First-principles data

compound, symmetry, theory, result
Mn2Sc3Mg, No. 123, WC, density of states within about 0.2 eV of the Fermi energy 1.237 states/eV per atom; degree of spin polarisation around EF -62.29 %; largest local magnetic moment (spin contribution) 1.880 Bohr magnetons
ordered Ta0.75Nb0.25N, No. 187, PET-MAD-S 1.6 (machine-learned potential), C44 208.7 GPa; Poisson's ratio (Voigt–Reuss–Hill average) 0.180; longitudinal wave velocity of the polycrystalline aggregate 6.515 km/s; vt (polycrystal) 4.071 km/s; Debye temperature from elastic wave velocities 604.6 K